Compound & Symmetry & Method & Result \\
\hline
HfK$_2$Ge$_2$O$_7$ & C2/c & r²SCAN & d$_{NN}$(Ge–O) 1.73 angstrom; d$_{NN}$(Hf–O) 2.06 angstrom; d$_{NN}$(K–O) 2.68 angstrom \\
Ni$_2$CaSi & Pmmn & r²SCAN & d$_{NN}$(Ni–Si) 2.31 angstrom; d$_{NN}$(Ca–Ni) 2.87 angstrom \\
InRhBa$_2$ & Cm & r2SCAN+rVV10 & d$_{NN}$(Rh–In) 2.70 angstrom; d$_{NN}$(Ba–Rh) 3.18 angstrom \\
Zn$_3$CuSr$_2$ & Fmmm & r²SCAN & d$_{NN}$(Cu–Zn) 2.50 angstrom; d$_{NN}$(Sr–Zn) 3.32 angstrom \\